A freestanding sheet of ordered WS1.2Se0.8 in Cm, No. 8 (thickness 1 layer) was studied in DFT-LDA (remark: doubtful: it includes the strain energy of another functional's geometry), where its formation energy equals -0.80 eV per atom.
Within DFT (r2SCAN), AlZr3 in Pm-3m, No. 221 (remark: doubtful: it includes the strain energy of another functional's geometry) is found to have a formation energy of -0.31 eV per atom.
Ba3CaTi4O12 in Im-3m was studied in DFT (PBE), where its formation energy equals -3.08 eV per atom.
Within r2SCAN+D3(BJ), a freestanding sheet of ordered GaTe0.5Se0.5 in P3m1, No. 156 (thickness 1 layer) (remark: doubtful: it includes the strain energy of another functional's geometry) is found to have a formation energy of -0.47 eV per atom.
GaO3Ti in R3c, No. 161 was studied in DFT (PBE), where its formation energy equals -2.23 eV per atom.
Within DFT-LDA, CdCr2Se4 spinel (remark: doubtful: it includes the strain energy of another functional's geometry) is found to have a formation energy of -0.49 eV per atom.
InGaBAl3N6 in Cm was studied in PET-OMat-S (machine-learned potential) (remark: doubtful: the cells may differ in a second way, such as a distortion that only some of them made, so their differences needn't come from the stated change), where its formation energy equals -0.82 eV per atom.
Within DFT (r2SCAN), NbTe4W in Cm, No. 8 (remark: doubtful: it includes the strain energy of another functional's geometry) is found to have a formation energy of -0.27 eV per atom.
Within DFT (PBE), Y2BiNbO7 in Imma is found to have a formation energy of -2.78 eV per atom.
Within DFT (PBE), MoN2Zr in P-6m2, No. 187 is found to have a formation energy of -0.86 eV per atom.
Measurements on As2CdGe (I-42d) find a formation enthalpy of -64.8 kJ/mol. chalcopyrite As2CdGe was studied in DFT-LDA (remark: doubtful: it includes the strain energy of another functional's geometry), where its formation energy equals -0.04 eV per atom.
Within MACE-MPA-0 (machine-learned potential), LaP4Y3 in I4/mmm, No. 139 is found to have a formation energy of -1.60 eV per atom.
Within MACE-MPA-0 (machine-learned potential), AsK4PZn in R3m, No. 160 is found to have a formation energy of -0.43 eV per atom.
Within PET-OMat-S (machine-learned potential), a freestanding sheet of AsBiIn2 in P4mm, No. 99 (thickness 1 layer) (remark: doubtful: it includes the strain energy of another functional's geometry) is found to have a formation energy of 0.12 eV per atom.
Ba2O6TaZr in Fm-3m, No. 225 was studied in MACE-MPA-0 (machine-learned potential), where its formation energy equals -3.19 eV per atom.
Within DFT (PBEsol), LiO4Ti2 in Imm2, No. 44 is found to have a formation energy of -2.90 eV per atom.
ordered Sn0.75Si0.25S2 in C2, No. 5 was studied in DFT (PBE), where its formation energy equals -0.41 eV per atom.
N3VZr2 in P-3m1, No. 164 was studied in LAK (remark: doubtful: it includes the strain energy of another functional's geometry), where its formation energy equals -1.49 eV per atom.
Within DFT (r2SCAN), GaAlAsP in Cm is found to have a formation energy of -0.59 eV per atom.
A freestanding sheet of HfS4Sn in C2/m, No. 12 (thickness 1 layer) was studied in DFT (PBEsol) (remark: doubtful: it includes the strain energy of another functional's geometry), where its formation energy equals -0.96 eV per atom.
Within PBE+D3(BJ), a freestanding sheet of Bi4Sb2Se9 (remark: doubtful: it includes the strain energy of another functional's geometry) is found to have a formation energy of -0.28 eV per atom.
Within DFT (PBE), Hf2N3Zr2 in R3m, No. 160 is found to have a formation energy of -1.46 eV per atom.
Within RPBE, beta1-NiZn (remark: doubtful: it includes the strain energy of another functional's geometry) is found to have a formation energy of -0.19 eV per atom.
Sn5Si4Ge in R3m was studied in PET-OMat-S (machine-learned potential), where its formation energy equals 0.20 eV per atom.